Computed values

Within GGA-PBEsol, CoAu3Cu2Sn6 (C2/m, #12) is found to have a density of electronic states g(E) within roughly 0.4 eV on either side of the Fermi level of 0.408 states/eV per atom, a Voigt–Reuss–Hill shear modulus of 36.42 GPa, an E_VRH of 97.09 GPa, a Hill-averaged Poisson ratio of 0.333, a longitudinal sound velocity v_l (polycrystalline) of 3.748 km/s and an isotropic aggregate V_S of 1.877 km/s.

Within r²SCAN, F_B in AlB2-type NbB2 (substitution level 1/16) is found to have a density of electronic states g(E) within roughly 0.4 eV on either side of the Fermi level of 0.260 states/eV per atom.

Pd_Pt in Zr4PtGa3 (Pmm2, #25) (substitution level 1/4) was studied in LDA, where its density of electronic states g(E) within roughly 0.4 eV on either side of the Fermi level equals 0.758 states/eV per atom.

Within r2SCAN-L, V_Ta⁰ (site 2 of 2) in TiAlTa2C4 (P2/m, #10) (32-atom supercell) is found to have a density of electronic states g(E) within roughly 0.4 eV on either side of the Fermi level of 0.227 states/eV per atom.

Within GGA-PBEsol, V_Ga⁰ in LaPdGa2Al4 (P4/mmm, #123) (32-atom supercell) is found to have a density of electronic states g(E) within roughly 0.4 eV on either side of the Fermi level of 0.289 states/eV per atom.

A neutral W-on-Ru antisite in WRuCo2 (P4/mmm) (32-atom cell) was studied in r2SCAN+rVV10, where its density of electronic states g(E) within roughly 0.4 eV on either side of the Fermi level equals 0.745 states/eV per atom.

N_i⁰ in MgTa2Pd9 (P4/mmm, #123) (24-atom supercell) was studied in LDA, where its density of electronic states g(E) within roughly 0.4 eV on either side of the Fermi level equals 0.328 states/eV per atom.

Within r²SCAN, W2TiMoTe8 (P3m1, #156) is found to have a density of electronic states g(E) within roughly 0.4 eV on either side of the Fermi level of 0.230 states/eV per atom.

Within r²SCAN, Mg_In in MnAu5In (P4/mmm, #123) (substitution level 1/4) is found to have a density of electronic states g(E) within roughly 0.4 eV on either side of the Fermi level of 0.372 states/eV per atom, a spin polarisation of the electronic states near the Fermi level of -15.33 %, a total magnetic moment per cell of 18.42 Bohr magnetons and a largest local spin magnetic moment μ_spin of 4.459 Bohr magnetons.

Within HSE, NbCo4Ni (F-43m, #216) is found to have a density of electronic states g(E) within roughly 0.4 eV on either side of the Fermi level of 0.519 states/eV per atom, a spin polarisation of the electronic states near the Fermi level of -47.60 % and a largest local spin magnetic moment μ_spin of 2.105 Bohr magnetons.

Within GGA-PBEsol, V_Pd⁰ (site 4 of 4) in Nb2Pd9Bi (P4/mmm, #123) (24-atom supercell) is found to have a density of electronic states g(E) within roughly 0.4 eV on either side of the Fermi level of 0.731 states/eV per atom.

A neutral C vacancy in Ti2NbCN2 (I4/mmm) (30-atom cell) was studied in HSE, where its density of electronic states g(E) within roughly 0.4 eV on either side of the Fermi level equals 0.315 states/eV per atom.

Within HISS, Y4CoGa3 (Pmm2, #25) is found to have a density of electronic states g(E) within roughly 0.4 eV on either side of the Fermi level of 0.661 states/eV per atom.

Within optB86b-vdW, Ag2Au6InSb (C2, #5) is found to have a density of electronic states g(E) within roughly 0.4 eV on either side of the Fermi level of 0.276 states/eV per atom.

Within GGA-PBEsol, O_N in CoNi2AuN (P2/m, #10) (substitution level 1/6) is found to have a density of electronic states g(E) within roughly 0.4 eV on either side of the Fermi level of 1.125 states/eV per atom, a spin polarisation of the electronic states near the Fermi level of -46.18 %, a total magnetic moment per cell of 11.4 Bohr magnetons and a largest local spin magnetic moment μ_spin of 1.379 Bohr magnetons.

Within GGA-PBEsol, V_In⁰ in HfMnInS3 (Cmcm, #63) (36-atom supercell) (remark: not the ground state) is found to have a density of electronic states g(E) within roughly 0.4 eV on either side of the Fermi level of 0.420 states/eV per atom, a spin polarisation of the electronic states near the Fermi level of -44.21 %, a total magnetic moment per cell of 22.72 Bohr magnetons and a largest local spin magnetic moment μ_spin of 3.448 Bohr magnetons.